DFT results

1. 4H-SiC(0001) surface with each topmost Si atom terminated by one H atom, etch step (*C)3SiH + HF(g) + H2O(g) → (*C)3SiF + H2(g) + H2O(g) (HF replacing H, with H2O as the proton's relay), 0.98 nm² cell: r2SCAN+rVV10 (remark: on the hexagonally stacked one of this polytype's two terraces) Si-F distance at the transition state (a bond that the reaction forms) 1.84 Å, O-H distance at the transition state (a bond that the reaction forms) 1.09 Å, H-H distance at the transition state (a bond that the reaction forms) 1.45 Å, F-H distance at the transition state (a bond that the reaction breaks) 1.30 Å, O-H distance at the transition state (a bond that the reaction breaks) 1.03 Å, Si-H distance at the transition state (a bond that the reaction breaks) 1.61 Å
2. a-InGaZnO₄ with OH coverage of 6.9 nm⁻², surface O atom (bonded to Zn and 2 Ga, and to Zn of the adsorbate; 0.6 Å below the adsorbate-free surface's top heavy atom) beside the adsorbed product of the step O-H* + ZnEt2 → O-ZnEt* + C2H6, coverage 0.86 per nm²: HSE06 ΔSCF on r2SCAN+rVV10 geometries (remark: its lab check passed, but had no case like this; one small patch, and a learned potential made the glass; the surface is metastable, as it has a lower form; the product may have lower forms) core-level O 1s binding energy (from the vacuum level of the adsorbate-free surface, calibrated to one measured line) 535.35 eV, core-level O 1s binding-energy shift (relative to the substrate's own line) 0.82 eV